HSE06 gives tetragonal strontium lead molybdenum oxide SrPbMo₂O₈ in I4̄, #82 a calculated smallest direct gap of 4.736 eV.
PBEsol predicts that monoclinic CaO₈P₂Ti in C2/m, #12 (+2.4% biaxial strain in the (100) plane) has a calculated smallest direct gap of 2.360 eV.
r2SCAN predicts that Cd2Ge2PAs3 in C2 (on the lattice of Hg2Ge2PAs3) has a calculated smallest direct gap of 0.311 eV.
HSE06 gives a sheet of PbFBr a calculated smallest direct gap of 4.553 eV and a mean in-plane stiffness (2D Young's modulus) of 48.50 N/m.
HSE06 predicts that tetragonal As₂CaGe in I4̄2d, #122 has a calculated smallest direct gap of 1.279 eV.
HSE06 gives tetragonal PbTiO3 in P4mm a calculated smallest direct gap of 3.960 eV and an orientationally averaged effective hole mass (harmonic average) of 0.549 m_e.
HSE06 predicts that rhombohedral ordered Hg₀.₆Zn₀.₄S in R3m, #160 has a calculated smallest direct gap of 0.963 eV.
HSE06+D3(BJ) gives triclinic C₆H₁₄N₂Te₁₀ in P1̄, #2 (-1.6% uniaxial strain along [100]) a calculated smallest direct gap of 1.491 eV.
HSE06 gives orthorhombic As₄BGa₄P in Imm2, #44 (-1% biaxial strain in the (100) plane) a calculated smallest direct gap of 1.005 eV, a strain-induced change in total energy of 2.515 meV/atom and a ⟨σ_∥⟩ (tension positive) of -1.979 GPa.
GW (G₀W₀@HSE06) gives monoclinic ordered PbSr₀.₅Ca₀.₅Te₂ in P2/m, #10 a calculated smallest direct gap of 2.338 eV.
HSE06 predicts that orthorhombic S₂Sc₂Te in Immm, #71 (-1.5% biaxial strain in the (001) plane) has a calculated smallest direct gap of 2.152 eV, an orientationally averaged effective hole mass (harmonic average) of 0.278 m_e, a strain-induced change in total energy of 5.125 meV/atom and a ⟨σ_∥⟩ (tension positive) of -2.156 GPa.
HSE06+D3(BJ) gives monoclinic C₄H₁₁NO₂ in P2₁/c, #14 a calculated smallest direct gap of 6.848 eV and an orientationally averaged effective hole mass (harmonic average) of 1.677 m_e.
GW (G₀W₀@HSE06) gives LiAlSiGeO6 in P2 (-0.5% biaxial strain in the (010) plane) a calculated smallest direct gap of 8.181 eV.
HSE06 predicts that cubic lanthanum silver antimonide La₃Ag₃Sb₄ in I4̄3d, #220 (on the lattice of La3Au3Sb4) has a calculated smallest direct gap of 0.915 eV.
LAK predicts that cubic barium zinc molybdenum oxide Ba₂ZnMoO₆ in Fm3̄m, #225 has a calculated smallest direct gap of 2.914 eV.
r2SCAN-L gives CdI2-type SiS2 in P-3m1 (at 4 GPa) a calculated smallest direct gap of 2.259 eV.